compound & space group & case & functional & lattice constant a [Å] & lattice constant b [Å] & lattice constant c [Å] & mean distance from the doped site to its 8 nearest neighbours [Å] & change in volume per atom [%] \\
\hline
ZnPd3O6 & Cmmm & indium on the zinc site, on 1 of 4 sublattice sites & r²SCAN & 7.111 & 9.935 & 3.151 & 2.319 & 1.483 \\